Calculated properties

Compound, Space group, Functional, Result
Ce2Al7Sb10, "P-4m2, #115", PBE, volume per atom 29.5 Å3/atom
BeCO3, P3121, r2SCAN+rVV10, ρ_calc 2.68 g/cm^3; energy relative to competing phases 20 meV per atom; cohesion energy 6.10 eV atom⁻¹